With r²SCAN+rVV10, we obtain for B₂H₆ on amorphous HfO₂ bearing 6.7 nm⁻² F (molecularly adsorbed at 0.84 per nm²) (remark: one small patch, and a learned potential made the glass; the surface is metastable, as it has a lower form) a deformation energy of the surface of 0.05 eV, a deformation energy of the adsorbate of 0.03 eV, an interaction energy of the deformed adsorbate and surface of -0.65 eV and a nonlocal dispersion term of the adsorption energy of -0.29 eV.